- Rb2Pt3S4 [Fmmm]: HSE theoretical band gap 2.44 eV
- Ta3Nb2N5 [Cm]: MACE-MPA-0 (machine-learned potential) (remark: without LO-TO splitting) highest zone-center phonon 557 cm-1
- WMo3S5Se3 [Pm], +2.25% shear strain between [010] and [001]: PBE+D3(BJ) energy relative to the unstrained cell 0.617 meV/atom, shear stress 0.472 GPa
- Mo-Ru compound Mo2Ru3 [R-3m], +2% biaxial strain in the (10-10) plane: PW91 density of states within about 0.2 eV of the Fermi level 1.226 states/eV per atom